Simulation summary

Cs$_{2}$ZrI$_{6}$ (space group P6$_{3}$mc, hexagonal)
functional: HSE06
computed band gap: 2.62 eV